Computed values

YKSiSe3S (P21) by DFT-PBEsol -> mean electron mass 1.01 m_e
Ga3In4BSb8 (P3m1) by PET-OMAD-S (machine-learned potential) -> elastic constant C44 18.88 GPa, highest zone-centre vibration of the computed cell 469.3 cm⁻¹, energy of mixing from InBSb2 and InGaSb2 in the P3m1 structure -0.417 meV/atom, Poisson's ratio (Hill average) 0.303, Vickers hardness (empirical estimate) 3.218 GPa, longitudinal speed of sound in a polycrystal 3.621 km/s